Simulation summary

Task: estimate the PET-MAD-S 1.6 (machine-learned potential) result for Al4AsBa2Si3 (#115).
Answer: elastic constant C44 37.30 GPa, Poisson's ratio (Hill average) 0.339, longitudinal speed of sound in a polycrystal 4.673 km/s, transverse speed of sound in a polycrystal 2.305 km/s and elastic Debye temperature 274.6 K

Q: What does TM give for AlCu (P6/mmm) (-2.4% uniaxial strain along [1-100])?
A: The density of states within about 0.2 eV of the Fermi level is 0.302 states/eV per atom, the energy relative to the unstrained cell is 3.674 meV/atom and the uniaxial stress, positive in tension is -3.369 GPa.

Q: What does PBEsol give for Cd2SrWO6 (C2/m)?
A: The lowest optical phonon at the zone centre (negative if imaginary) is 24.67 cm⁻¹, the mean electronic relative permittivity is 5.493 and the long-wavelength refractive index (mean over directions) is 2.344.

Q: What does PBEsol give for silver (#166)?
A: The density is 10.74 g/cm³, the mean distance to the nearest neighbour is 2.865 Å, the lattice constant a is 2.869 Å, the lattice constant c is 21.05 Å and the mean distance from the Ag site to its 12 nearest neighbours is 2.868 Å.
As measured, Ag (phase not stated) has a density of 10.5 g/cm³ (293 K, cubic).

Task: estimate the HSE03 result for Al2CuPdTa2 (#12).
Answer: density of states within about 0.2 eV of the Fermi level 0.515 states/eV per atom

Task: estimate the r2SCAN result for CdPb4S5 (#87).
Answer: electron effective mass 0.23 electron masses

Task: estimate the rVV10 result for GeSSnTe (#31).
Answer: volume 28 Å³ per atom

Task: estimate the PET-MAD-S 1.6 (machine-learned potential) result for As6BGa3In2 (#25).
Answer: lowest optical phonon at the zone centre (negative if imaginary) 41.69 cm⁻¹

Q: What does r2SCAN give for NbCu3 (I4/mmm)?
A: The formation energy is 0.1 eV per atom.

Task: estimate the WC result for LaMgNS (#160) (remark: doubtful: it includes the strain energy of another functional's geometry).
Answer: formation energy -1.6 eV per atom

Q: What does HSE06 give for NiPd4 (#139)?
A: The formation energy is -0.2 eV per atom.

Q: What does MACE-MPA-0 (machine-learned potential) give for Cs2CaClI3 (Immm)?
A: The formation energy is -1.9 eV per atom.

Task: estimate the r2SCAN result for HfLaP2 (#166).
Answer: phonon-limited resistivity at 300 K 19 μΩ cm

Q: What does r2SCAN give for CdPbS3Sn (#156)?
A: The lattice constant a is 4.070 Å, the lattice constant c is 9.944 Å, the density is 6.222 g/cm³ and the mean distance to the nearest neighbour is 2.841 Å.

Q: What does PBEsol give for PbMg2CdTeSSe2 (P1)?
A: The volume is 29 Å³ per atom.

Task: estimate the HSE06 result for Pt2ScY (#38).
Answer: calculated band gap 0.0 eV